Simulation summary

Q: What does r2SCAN give for Hf$_{2}$ZrAgN (P4/mmm)?
A: The ρλ along the c-axis is 14.68 10⁻¹⁶ Ω m².